| compound | space group | method | longitudinal speed of sound in a polycrystal [km/s] | transverse speed of sound in a polycrystal [km/s] | elastic Debye temperature [K] |
|---|---|---|---|---|---|
| Al3PAs2 | C2 | GGA-PBEsol | 6.341 | 3.553 | 420.1 |